DFT results

Task: estimate the r2SCAN + spin-orbit coupling result for Sc3Co2Ge3 (Cmcm).
Answer: magnetocrystalline anisotropy energy per unit volume 0.17 MJ/m³ and magnetic anisotropy energy (MAE) 0.069 meV per magnetic atom

Task: estimate the r2SCAN + spin-orbit coupling result for HgIr2O6 (C2/m).
Answer: magnetocrystalline anisotropy energy per unit volume 5.72 MJ/m³ and magnetic anisotropy energy (MAE) 2.0 meV per magnetic atom

Q: What does r2SCAN + spin-orbit coupling give for FeIr (C2/m)?
A: The magnetocrystalline anisotropy energy per unit volume is 12.5 MJ/m³ and the magnetic anisotropy energy (MAE) is 2.1 meV per magnetic atom.

Q: What does r2SCAN + spin-orbit coupling give for MnPt12Sn3 (P4/mmm)?
A: The magnetocrystalline anisotropy energy per unit volume is 0.80 MJ/m³, the magnetic anisotropy energy (MAE) is 1.3 meV per magnetic atom, the anisotropy field is 8.6 T, the dimensionless magnetic hardness (κ) is 4.27 and the upper limit of the energy product is 11 kJ/m³.

Q: What does r2SCAN + spin-orbit coupling give for FeZn5 (Cmmm)?
A: The magnetocrystalline anisotropy energy per unit volume is 0.11 MJ/m³ and the magnetic anisotropy energy (MAE) is 0.054 meV per magnetic atom.

Q: What does r2SCAN + spin-orbit coupling give for Lu2CoAl3 (P63/mmc)?
A: The magnetocrystalline anisotropy energy per unit volume is 0.18 MJ/m³ and the magnetic anisotropy energy (MAE) is 0.12 meV per magnetic atom.

Q: What does r2SCAN + spin-orbit coupling give for ScCo2RhC (P4/mmm)?
A: The magnetocrystalline anisotropy energy per unit volume is 0.24 MJ/m³ and the magnetic anisotropy energy (MAE) is 0.046 meV per magnetic atom.

Task: estimate the r2SCAN + spin-orbit coupling result for Fe5Ni2Ir (I4/mmm).
Answer: magnetocrystalline anisotropy energy per unit volume 3.56 MJ/m³, magnetic anisotropy energy (MAE) 0.31 meV per magnetic atom, anisotropy field 4.3 T, dimensionless magnetic hardness (κ) 1.03 and upper limit of the energy product 844 kJ/m³